HSE06 on r2SCAN+rVV10 geometries predicts that Li/Ta co-doped rocksalt AlN with 12.5% Li and 12.5% Ta on the cation sites (fully relaxed Al$_{36}$Li$_{6}$Ta$_{6}$N$_{48}$ supercell, one special quasi-random structure) (remark: not checked against measurements) has a highest filled level relative to the wurtzite phase's (aligned at the anions) of -0.99 eV and a lowest empty level relative to the wurtzite phase's (aligned at the anions) of 0.05 eV. r2SCAN+rVV10 predicts that Ca/Ge co-doped rocksalt AlN with 16.7% Ca and 16.7% Ge on the cation sites (fully relaxed Al$_{32}$Ca$_{8}$Ge$_{8}$N$_{48}$ supercell, one special quasi-random structure) (remark: this method missed its lab check) has an energy relative to the wurtzite phase of 427.6 meV per formula unit. ωB97M-V/C-PCM//B3LYP-D4 predicts that Ge–Si scission in SiGe by F⁻(aq) with NH$_{4}$⁺(aq) (cluster model: Ge(SiH$_{3}$)$_{2}$(OH)-SiH$_{3}$) (reactants plus 3 explicit H2O, preformed etchant complex conc. 1 M, direct non-adduct route) (remark: this method missed its lab check) has a Gibbs energy of the reactant complex relative to the separated reactants (25 °C) of 25.0 kJ/mol, a Gibbs energy of the intermediate relative to the separated reactants (with the bond broken and a new group on the center, 25 °C) of 132.8 kJ/mol, a Gibbs energy of the second transition state relative to the separated reactants (H transfer, 25 °C) of 134.3 kJ/mol and a Gibbs energy of the product complex relative to the separated reactants (25 °C) of 19.7 kJ/mol. r2SCAN on r2SCAN+rVV10 geometries gives a surface Ga atom (bonded to 3 N, and to O of the adsorbate; level with the adsorbate-free surface's top heavy atom) beside intact adsorbed CoCp(CO)2 on bare GaN(10-10) (coverage 1.01 per nm²) a Bader charge of Ga (ground state) of 1.64 e and a Bader charge of Ga (with the core hole, counting its charge) of 1.92 e. ωB97M-V/SMD//B3LYP-D4 gives the cleavage of the Ge–Si bond by aqueous HF$_{2}$⁻ in the Ge(OH)F$_{2}$-SiH$_{3}$ cluster model of SiGe (microsolvated by 3 extra waters, 1 mol/L etchant, associative route) (remark: this method missed its lab check; ωB97M-V's barriers for Ge and SiGe are far above those from measured etch rates) a gas-phase electronic part of the Gibbs energy barrier at 25 °C of 134.0 kJ/mol, a continuum solvation part of the Gibbs energy barrier at 25 °C of 28.9 kJ/mol, a zero-point part of the Gibbs energy barrier at 25 °C of -14.8 kJ/mol, a thermal enthalpy part of the Gibbs energy barrier at 25 °C of -3.4 kJ/mol and an entropic (-TΔS) part of the Gibbs energy barrier at 25 °C of 5.6 kJ/mol. LAK on r2SCAN geometries gives an O atom (bonded to 2 In and 1 Ga; to 2 In and 2 Ga without the defect; 3.49 Å from the defect) at an O vacancy (charge +2; the missing O was bonded to 1 In and 2 Ga; nearest metals Ga at 2.1 Å, In at 2.2 Å, Ga at 2.6 Å, Ga at 2.8 Å and In at 3.6 Å) in amorphous In-Ga oxide (In:Ga = 2:1) (remark: such values missed their lab check; a learned potential made the glass; includes a lasting rearrangement of the glass) a quadrupole coupling C_Q of ¹⁷O of 5.01 MHz. RPBE ΔSCF on r2SCAN+rVV10 geometries gives an F atom (bonded to Ti of the surface) of reacted NF3 (split into F2HN (with H from the slab, with no bond to the surface) and F (on Ti)) on fully NH-covered TiN(111), with NH on the N sites that continue the bulk lattice (coverage = 1.08/nm2) (remark: not checked against measurements; an idealized termination; other products may be lower) a core-level F 1s binding-energy shift (relative to F bonded to N in gaseous NF3, after adding the adsorbate-free surface's work function) of -7.29 eV. HISS predicts that Sc on Hf's site in HfZrO4 in Pc (net spin 1 μB at charge 0 and 0 μB at charge -1) (remark: the same atoms are lower as another defect; the host also self-traps holes; such barriers missed their lab check, and real ones can be far lower) has a classical capture barrier from the configuration-coordinate curves (hole capture at charge -1) of 0.00 eV and a Marcus capture barrier (hole capture at charge -1) of 0.00 eV. HSE06 gives an Ir-on-Al substitution (IrAl) in sapphire (aluminum(III) oxide) (charge +1, spin 1/2, about C3 symmetry, nucleus: O with 3 Al at 1.85 to 2.01 Å and 1 Ir at 1.97 Å, 1.97 Å from the atom with the most spin, mean of 3 alike) a net p spin on the atom (in its PAW sphere) of 0.037 electrons. HSE06 on r2SCAN geometries gives an O atom (bonded to 4 In; 3.08 Å from the defect) at an O vacancy (charge 0; the missing O was bonded to 4 In; nearest metals In at 2.0 Å, In at 2.1 Å, In at 2.3 Å, In at 2.8 Å and In at 3.4 Å) in a-In$_{2}$O$_{3}$ (remark: such values missed their lab check; a learned potential made the glass; the structure isn't a minimum in HSE06; it may ionize in a larger cell) a quadrupole coupling C_Q of ¹⁷O of -1.55 MHz. r2SCAN gives a Zn atom (neighbours O at 2.08, 2.09, 2.13, 2.27 and 2.33 Å; H at 1.73 Å; nearest metal In at 2.88 Å; 1.73 Å from the defect) at two interstitial H from a split H2 (charge 0; as one H on metal and a hydroxyl; the metals nearest to either H are Zn at 1.7 Å, Zn at 2.0 Å, In at 2.5 Å, In at 2.6 Å and In at 2.6 Å) in amorphous In-Ga-Zn-O (In:Ga:Zn = 5:1:3) (remark: such values missed their lab check; a learned potential made the glass) a quadrupole coupling C_Q of ⁶⁷Zn of -12.2 MHz and a field-gradient asymmetry η of 0.29. r2SCAN+rVV10 gives the etch step (*N)(*O)2Si(NH2) + HF(g) → (*O)2SiF(NH2) + *NH (HF breaking the Si-N back bond, with a neighbouring group of the surface as the proton's relay) on a-Si$_{2}$N$_{2}$O (1.7 NH$_{2}$ nm⁻², 3.4 OH nm⁻², 3.4 NH nm⁻²) (Si site, starting coordination 2 O (1.63, 1.64 Å) + 2 N (1.71, 1.72 Å), rupture of the 1.72 Å bond, lateral cell area 1.18 nm²) (remark: this method missed its lab check on barriers; its edge-sharing tetrahedra may be unusually reactive; one patch of a glass that a learned potential made; one site of one small amorphous model; the saddle covers only part of the step; the surface is metastable, as it has a lower form) an activation barrier (from the adsorbed state) of 0.65 eV, a transition-state energy (relative to the separated reactants) of -0.34 eV and a reverse barrier (from an intermediate) of 0.38 eV. r2SCAN gives a Zn atom (bonded to 4 O; 1.91 Å from the defect) at an O vacancy (charge +2; the missing O was bonded to 2 Ga and 1 Zn; nearest metals Ga at 1.8 Å, Zn at 1.9 Å, Ga at 2.7 Å, In at 3.1 Å and Zn at 3.1 Å) in amorphous In-Ga-Zn-O (In:Ga:Zn = 1:3:6) (remark: such values missed their lab check; a learned potential made the glass) a quadrupole coupling C_Q of ⁶⁷Zn of 39.8 MHz and a field-gradient asymmetry η of 0.49. RPBE//rev-vdW-DF2 gives the reaction MoH2Cp2* + H* → MoHCp2* + H2* on Mo/Si-terminated tetragonal MoSi2(110) (remark: this method puts whole depositions too far uphill) a reaction energy (each species adsorbed separately) of 0.11 eV. r2SCAN+rVV10//rev-vdW-DF2 predicts that an adlayer of NH2 on Al-terminated NiAl(100) (1.0 nm² cell) (remark: not checked against measurements; the surface itself rearranges; at best metastable in rev-vdW-DF2) has a mean formation energy per adsorbate (13.1 per nm², against NH3(g) and H2(g)) of -0.97 eV. HISS predicts that a vacancy on the Si site near the interface of SiO$_{2}$ on the polar faces of 4H-polytype SiC, model 3 (Si-face (0001) 4H-SiC/SiO$_{2}$ interface 1, 0.6 Å into the 4H-SiC, 3C+1O coordination) (remark: one site in one model; a metastable level in HSE06; includes a wider rearrangement of the stack; the same calculation in HSE06 missed its lab check) has a transition level above valence band of 4H-SiC (-1/-2) of 2.46 eV. PBEsol ΔSCF on r2SCAN geometries gives an O atom (bonded to 1 Si at 1.61 Å and 1 Hf at 2.00 Å with an angle of 141°; bonded to the added Si; 4.1 Å into the monoclinic HfO2(010) from the electrode's outer plane) at Si on Hf's site (3.1 Å into the monoclinic HfO2(010) from the electrode's outer plane) in a stack of TiN(001)–monoclinic HfO$_{2}$(010)–TiN(001) sandwich structure (remark: atoms' shifts narrowly missed their lab check; one small model of the interface; the stack has a lower, rebuilt form; includes a wider rearrangement of the stack; the oxide's binding energies are probably too high) a core-level O 1s binding energy (from the Fermi level, calibrated to one measured line) of 531.99 eV. ωB97M-V//r2SCAN+rVV10 gives HNMe2 adsorbed on hydroxylated tetragonal SrTiO3(001), SrO-ended, with 3.3 OH that bridge two Sr and 3.3 lattice OH per nm² (coverage 0.83 per nm², intact) (remark: not checked against measurements; the real surface's reconstruction is left out; the surface is metastable, as it has a lower form) an adsorption energy (negative if bound) of -0.90 eV. r2SCAN ΔSCF on r2SCAN+rVV10 geometries predicts that an N atom (bonded to 2 C and Hf; one of 3 alike) of intact adsorbed Hf(NMe2)4 on Cl:Si$_{0.5}$Ge$_{0.5}$(100)-(2×1) with both atoms of every dimer singly Cl-terminated (coverage = 0.82/nm2) (remark: not checked against measurements; one random arrangement of the alloy; at best metastable, as a reacted form is lower) has a core-level N 1s binding-energy shift (relative to N bonded to 2 C and Hf in gaseous Hf(NMe2)4) of 0.19 eV, an initial-state part of the N 1s shift (relative to N bonded to 2 C and Hf in gaseous Hf(NMe2)4) of 1.38 eV and a final-state (screening) part of the N 1s shift (relative to N bonded to 2 C and Hf in gaseous Hf(NMe2)4) of -1.19 eV. r2SCAN ΔSCF on r2SCAN+rVV10 geometries gives a Cl atom (in Cl3Ti; bonded to Ti; accepting an H bond from O) of the adsorbed product of the step O-H* + TiCl4 → O-TiCl3* + HCl on hydroxylated β-Ga2O3(010), with 5.8 terminal OH and 5.8 bridging OH per nm² (coverage 0.73 per nm²) (remark: not checked against measurements; the product may have lower forms) a core-level Cl 2p3/2 binding-energy shift (relative to Cl bonded to Ti in gaseous TiCl4) of -2.03 eV, an initial-state part of the Cl 2p3/2 shift (relative to Cl bonded to Ti in gaseous TiCl4) of -0.89 eV and a final-state (screening) part of the Cl 2p3/2 shift (relative to Cl bonded to Ti in gaseous TiCl4) of -1.14 eV. PBE0-D3(BJ)//ωB97X-D3(BJ) gives gaseous LaH(OiPr)2 (name: hydridodiisopropoxolanthanum) (remark: not checked against measurements) a vertical ionization energy of 7.89 eV, an adiabatic ionization energy (the cation is rearranged) of 6.59 eV, a vertical electron affinity of 0.55 eV, an adiabatic electron affinity of 0.60 eV and an anion vertical detachment energy of 0.71 eV. LDA on r2SCAN+rVV10 geometries predicts that a slab model of the orthorhombic Pca21 HfO$_{2}$ (001) surface (free-standing, 6 cation layers) (polar axis c, 1×2 cell, 2 OH⁻ on the positive face and 2 H⁺ on the negative face, co-doped with 1 Al for Hf and 1 F for O per 52 Å² cell, dopants in the outermost cation layer at the negative face) (remark: the same calculation in r2SCAN+rVV10 missed its lab check; includes a rearrangement of a face with the dopants in the middle) has a segregation energy from the film's middle (negative if favorable) of -1.198 eV per Al. PBEsol predicts that Zn at the Σ5 (001) twist grain boundary in fcc Ir (1.35 solute atoms per nm²) (remark: the same calculation in r2SCAN missed its lab check) has a segregation energy from its most stable site in bulk Ir (negative if bound) (most stable site) of -0.35 eV. r2SCAN with a full core hole predicts that an O atom (of a hydroxyl; neighbours Zn at 1.96 Å (which has 5 O), Zn at 2.11 Å (5 O), In at 2.26 Å (5 O); H at 0.974 Å; 0.97 Å from the defect) at interstitial H (charge +1; as a hydroxyl; nearest metals Zn at 2.3 Å, Zn at 2.4 Å, In at 2.5 Å, Ga at 2.7 Å and Ga at 3.4 Å) in amorphous InGaZnO4 of low density (5.53 g/cm³) (remark: such values missed their lab check; a learned potential made the glass) has a shift of the onset of the O K-edge absorption (relative to the same atom without the defect) of 2.25 eV and a shift of the centroid of the O K-edge absorption (relative to the same atom without the defect) of 0.88 eV. HSE06 on r2SCAN geometries gives an O atom (bonded to 2 Ga and 1 Zn; 3.37 Å from the defect) at an O vacancy (charge +2; the missing O was bonded to 4 Zn; nearest metals Zn at 1.8 Å, Zn at 2.1 Å, Zn at 2.4 Å, Zn at 2.5 Å and Ga at 3.0 Å) in amorphous ternary oxide containing gallium and zinc in a mole ratio of 1 to 1 (remark: such values missed their lab check; a learned potential made the glass) a quadrupole coupling C_Q of ¹⁷O of -5.03 MHz. ωB97M-V/SMD//B3LYP-D4 gives IM3 of Si–O bond cleavage by F⁻(aq), Si(OSiH$_{3}$)F$_{2}$–OSiH$_{3}$ model cluster of SiO$_{2}$ (2 further explicit waters, etchant at 1 mol/L, associative path; at this point: adduct) a Si-O Wiberg bond order (bond to the leaving group) of 0.34, an intrinsic atomic orbital charge on the central Si of 1.93 e and an intrinsic atomic orbital charge on the leaving O of -0.83 e. r2SCAN with HSE06 band edges predicts that the Pt interstitial (Pt$_{\mathrm{i}}$) in bixbyite lanthanum sesquioxide (remark: a lower state may be missing; spin-orbit coupling matters here, and is left out; less sure for a partly filled d or f shell; r2SCAN misplaces the host's 4f levels; the host's gap may be too narrow) has a transition level above valence band (+2/0) of 2.07 eV and a transition level below conduction band (+2/0) of 2.86 eV. RPBE on r2SCAN geometries predicts that an extra Pt atom in amorphous Ti38B25N37 (relaxed from the largest voids, mean over sites) (remark: not checked against measurements; a learned potential made the glass) has a solution energy (against bulk Pt) of 0.59 eV. HSE06 ΔSCF on r2SCAN+rVV10 geometries gives a Cl atom (in a molecule with no bond to the surface; bonded to 3 F) of intact adsorbed ClF3 on Si(100)(2×1) with 0.5 ML OH and 0.5 ML H paired on each dimer, with OH confined to one side of the row (coverage = 0.85/nm2) (remark: the surface is metastable, as it has a lower form; at best metastable, as a reacted form is lower; less sure, as electrons probably drifted into a level that the hole pulls down; a charge-transfer final state, so the main line may lie higher; functionals disagree widely) a core-level Cl 2p3/2 binding energy (from the vacuum level of the adsorbate-free surface, calibrated to one measured line) of 207.94 eV. TASK gives H interstitial near the Ge(001) interface with GeO$_{2}$ (Δz = 7.7 Å into Ge from interface 2, 2 Ge bonded in the +1 state, 1 Ge in the -1 state) (remark: one site in one model; a metastable level in HSE06; the same calculation in HSE06 missed its lab check) a transition level above valence band of Ge (+1/0) of 0.34 eV. ωB97X-D3(BJ) predicts that the reaction of Al(C$_{2}$H$_{5}$)I$_{2}$ with HI to form AlI$_{3}$ and C$_{2}$H$_{6}$ in the gas phase has an activation entropy at 298 K and 1 bar (from separated reactants, singlet path) of -154.0 J/(mol K) and a zero-point contribution to the activation enthalpy (from separated reactants, singlet path) of 0.8 kJ/mol. r2SCAN gives W on Ru's site at the antiphase boundary on (110) in RuAl in Pm-3m (with a shift of 1/2[1-11], after sliding sideways from the ideal structure) (remark: not checked against measurements; the reference site may not be converged) a segregation energy (on the site nearest the fault plane, negative if bound) of -0.257 eV.